- Os in P6₃/mmc, freestanding [101̄0]-oriented nanowire, 1.16 nm in diameter,, 36-atom repeat unit, axial transport at 300 K: PBEsol on rescaled r2SCAN geometries (remark: not checked against measurements; functionals differ widely on its moments) Sharvin conductance 9.45 G₀, Sharvin conductance per unit area 0.692 ×10¹⁵ S/m², ballistic G/A as a fraction of the bulk value 0.609, conductivity relative to bulk at the same constant relaxation time 0.164